Dicarbonyl(cyclopentadienyl)cobalt adsorbed on a full inhibitor layer of butanethiol (bound by BuSH → C4H9S* + ½ H2; 6.1 per nm²), less one molecule per cell, on bare Cu(111) (1.48 nm² cell, gas at 10 Pa) was studied in transition-state theory on r2SCAN+rVV10 (remark: not checked against measurements; with estimated vibrations), where its log10 of the equilibrium fractional coverage by the intact molecule, ignoring reactions (250 °C) equals -9.2.